Calculations on Th3Ni3Sb4 (110) [I-43d, #220] with RPBE yield a ΔE_CH* (RPBE) of 1.45 eV.